| Compound | Space group | Case | measured | Method | Remark | Result |
|---|---|---|---|---|---|---|
| Yb2MnSe4 | I41/amd | point defect Bi_Mn, 1 out of 4 | - | r2SCAN | doubtful | ΔE_sub 2.81 eV |
| Ag4CuAl3 | P2/m | (1 1 0) surface, 4.9-Å-thick slab | - | HSE06 | - | work function φ 4.41 eV |
| MnGaGe | P4/nmm | point defect Zr_Mn, with 25% zirconium | - | HSE12 | - | DOS within ~0.4 eV of EF 0.256 states/eV per atom; spin polarisation near the Fermi level 29.69 %; net magnetic moment of the simulation cell (spin only) 10.97 Bohr magnetons; maximum local spin moment 4.298 Bohr magnetons |
| aluminium vanadate (AlVO4) | C2/m | - | - | PBEsol | - | lowest zone-center optical phonon frequency (negative if imaginary) 128.6 cm⁻¹; relative permittivity εr (electronic contribution, averaged over directions) 5.219; n_avg (long-wavelength limit, mean over directions) 2.285 |
| TiNb3Mo5 | Imm2 | - | - | PET-MAD-S 1.6 (machine-learned potential) | - | heat of formation -0.08 eV atom⁻¹ |
| ordered W0.5Mo2.5Al | P-4m2 | - | - | r2SCAN | - | unit-cell parameter a 4.938 angstrom; lattice parameter c 4.975 angstrom |
| Ca2Mg3Ga | R-3m | Sn substituting for Ga, 1 in 4 | - | optB86b-vdW | doubtful: it includes the strain energy of another functional's geometry | ΔE_sub -0.50 eV |
| lanthanum antimonide (LaSb) | - | (110)-oriented film, approx. thickness 15 Å, Y instead of the outermost La | - | HSE06 | - | DOS within ~0.2 eV of EF 0.361 states/eV per atom |
| RhPtAg | P4/nmm | - | - | PBEsol | - | incompressibility 212 GPa |
| Sc2Ag2C | R-3m | - | - | PBEsol | - | second-order elastic constant C33 162.1 GPa; second-order elastic constant C44 42.63 GPa; Poisson's ratio (Voigt–Reuss–Hill average) 0.322; longitudinal sound velocity vl (polycrystalline) 4.827 km/s; polycrystalline shear wave velocity 2.472 km/s; Debye characteristic temperature from elastic data 322.3 K |
| TaRhP | Pnma | (001) surface, 10.7 Å film | - | r2SCAN | - | average nearest-neighbor distance 2.420 angstrom; extent of the slab's atomic coordinates along the surface normal 9.313 angstrom; shortest interatomic contact 2.282 angstrom |
| NbWSnS6 | Cm | 2D sheet, 2-layer slab | - | r2SCAN+D3(BJ) | - | average nearest-neighbor distance 2.459 angstrom; geometric thickness (center to center of the outermost atoms) 9.349 angstrom; mean interlayer spacing ⟨d⟩ 6.117 angstrom |
| Ba3SrSn2O8 | Cm | - | - | HSE06 | doubtful: it includes the strain energy of another functional's geometry | Sr2SnO4–Ba2SnO4 mixing energy (Cmce endmembers as reference) 9.477 meV atom⁻¹ |
| VPd2Cu | - | (110)-oriented film, approx. thickness 8 Å, Li instead of the outermost Cu | - | HSE06 | - | work function φ 3.83 eV |
| Y6Rh4Zn3Au3 | Amm2 | - | - | PET-OMAD-S (machine-learned potential) | - | volume per atom 19.9 Å^3/atom |
| Ti6CO2 | P-31m | B substituting for O, 1 in 6 | - | PBEsol | - | ΔE_sub 5.10 eV |
| Ba6Sr8Ca | R-3 | (0001) surface, 8.5-Å-thick slab | - | sX-LDA | - | calculated band gap 0.00 eV |
| Zr2PtGe | P21/m | - | - | PBEsol | without LO-TO splitting | highest optical phonon frequency at Γ 224 cm⁻¹ |
| Gd2Ti2O7 | Fd-3m | Ca substituting for Gd, 1 in 8 | undoped Gd2Ti2O7 (cubic pyrochlore, Fd-3m): band gap = 3.5 eV | HSE06 | doubtful: the run may have ended in a false, metastable or unconverged electronic or spin state | calculated widest band gap in the vicinity of the Fermi level 4.127 eV; calculated HOMO-LUMO gap 0.000 eV |
| PbSn4S5 | I4 | (100) surface, 4.6 Å film | - | HISS | doubtful: the cells may differ in a second way, such as a distortion that only some of them made, so their differences needn't come from the stated change | calculated band gap 1.17 eV |
| NiSiP2 | P3m1 | - | - | PET-OMat-S (machine-learned potential) | - | lowest zone-center optical phonon frequency (negative if imaginary) 101.2 cm⁻¹ |
| LaPdSi | P63/mmc | (11-20) surface, 4.2-Å-thick slab | - | r2SCAN | - | work function φ 3.60 eV |
| ordered Ba0.5Ca0.5Te2 | P4/nbm | - | - | PBEsol | - | volume per atom 33.4 Å^3/atom |
| Ni4InSn6 | I-42m | - | - | PBEsol | - | incompressibility 94 GPa |
| gamma titanium aluminide | - | point defect Ta_Ti, 1 out of 16 | - | SOGGA | - | ΔE_sub 0.30 eV |
| pentavanadium octasulfide (V5S8) | C2/m | - | - | r2SCAN | - | magnetic moment 0.69 μB per atom |
| GdNi4As2 | P42/mnm | - | - | PBEsol | - | DOS within ~0.4 eV of EF 0.781 states/eV per atom; spin polarisation near the Fermi level -4.43 %; maximum local spin moment 6.947 Bohr magnetons |
| W2BC2 | Imm2 | - | - | N12 | - | heat of formation 0.34 eV atom⁻¹ |
| yttrium orthoaluminate (YAlO3) | - | (010)-oriented film, ≈11-Å-thick layer, indices in the ordered crystal's lattice basis | - | LDA | - | electron affinity (EA) 2.93 eV |
| Ga6Te4SeS | - | 2D sheet | - | HSE06 | doubtful | VBM depth below vacuum 5.79 eV |
| Ti5Zn2Ga5 | C2/m | point defect v_Zn^{×}, 36-atom cell, chemical potentials of the pure elements | - | MACE-MPA-0 (machine-learned potential) | - | formation enthalpy 0.99 eV |
| aluminium sulfide (Al2S3) | C2/m | - | - | MACE-MPA-0+D3(BJ) (machine-learned potential) | - | volume per atom 18.6 Å^3/atom |